{"formula": "V6HfP4", "sg": "P-6m2", "case": "neutral v_P (6-fold site), 33-atom cell", "xc": "HSE06 hybrid DFT", "mean density of states in a window of roughly ±0.4 eV centred on E_F [states/eV per atom]": 0.547}
{"formula": "Pt2Hf2Se5Te3", "sg": "Pm", "case": "neutral F_i, 24-atom cell", "xc": "r2SCAN+D3(BJ)", "mean density of states in a window of roughly ±0.4 eV centred on E_F [states/eV per atom]": 0.202}
{"formula": "Al4Fe8U", "sg": "I4/mmm", "case": "Co_Fe (site 2 of 2), 12.5% Co", "xc": "r2SCAN meta-GGA", "remark": "doubtful", "mean density of states in a window of roughly ±0.4 eV centred on E_F [states/eV per atom]": 0.701, "spin polarisation near the Fermi level [%]": -40.47, "total spin magnetic moment of the cell [μ_B]": 14.7, "highest spin moment of any atom [μ_B]": 2.661}
{"formula": "Ni9AlGe2", "sg": "P4/mmm", "case": "neutral Al vacancy, 48-atom cell", "xc": "r2SCAN meta-GGA", "mean density of states in a window of roughly ±0.4 eV centred on E_F [states/eV per atom]": 0.635, "spin polarisation near the Fermi level [%]": -38.99, "total spin magnetic moment of the cell [μ_B]": 8.308, "highest spin moment of any atom [μ_B]": 0.491}
{"formula": "InZnCu14", "sg": "P4/mmm", "case": "neutral H_i, 32-atom cell", "xc": "DFT (PBEsol)", "mean density of states in a window of roughly ±0.4 eV centred on E_F [states/eV per atom]": 0.287}
{"formula": "GaPtSi", "sg": "F-43m", "case": "Cu_Si, 1 in 8", "xc": "HSE06 hybrid DFT", "mean density of states in a window of roughly ±0.4 eV centred on E_F [states/eV per atom]": 0.321}
{"formula": "PbTe3", "sg": "P4/nmm", "case": "Se_Te (next to 6 Te), 1 in 24", "xc": "HSE06 hybrid DFT", "mean density of states in a window of roughly ±0.4 eV centred on E_F [states/eV per atom]": 0.358}
{"formula": "Hf2ScBa3O9", "sg": "P-3m1", "case": "Nb_Hf, 1 in 4", "xc": "r2SCAN meta-GGA", "mean density of states in a window of roughly ±0.4 eV centred on E_F [states/eV per atom]": 0.479}
{"formula": "Sr5Pt2Sn", "sg": "I4/mcm", "case": "Ca substituting for Sr (3-fold site), 5% Ca", "xc": "HSE06 hybrid DFT", "mean density of states in a window of roughly ±0.4 eV centred on E_F [states/eV per atom]": 0.474}
{"formula": "HfZr2TiN4", "sg": "P4mm", "case": "Mo substituting for Zr (site 1 of 2), 1 in 8", "xc": "mBEEF", "mean density of states in a window of roughly ±0.4 eV centred on E_F [states/eV per atom]": 0.360}
{"formula": "Ti3Mo2Ni", "sg": "P4/mmm", "case": "Zr substituting for Ti (14-fold site), 16.7% Zr", "xc": "DFT (PBEsol)", "mean density of states in a window of roughly ±0.4 eV centred on E_F [states/eV per atom]": 1.082}
{"formula": "AlZn2AuLa4", "sg": "C2/m", "xc": "r2SCAN+SOC", "mean density of states in a window of roughly ±0.4 eV centred on E_F [states/eV per atom]": 0.816}
{"formula": "PtIr3Ge4", "sg": "Pm", "case": "As_Ge (next to 4 Ir and 2 Pt), 1 in 16", "xc": "r2SCAN meta-GGA", "mean density of states in a window of roughly ±0.4 eV centred on E_F [states/eV per atom]": 0.299}
{"formula": "TiHf2Se2Te4", "case": "Bi_Te (next to 3 Hf) in a sheet, 1 in 12", "xc": "r2SCAN+D3(BJ)-ATM", "mean density of states in a window of roughly ±0.4 eV centred on E_F [states/eV per atom]": 0.288}
{"formula": "Ag3Te", "sg": "Pm-3m", "xc": "HSE03", "remark": "doubtful", "mean density of states in a window of roughly ±0.4 eV centred on E_F [states/eV per atom]": 0.197}
{"formula": "Pt2Si3", "sg": "P6_3/mmc", "case": "Re_Pt, 6.25% Re", "xc": "DFT (PBEsol)", "mean density of states in a window of roughly ±0.4 eV centred on E_F [states/eV per atom]": 0.288}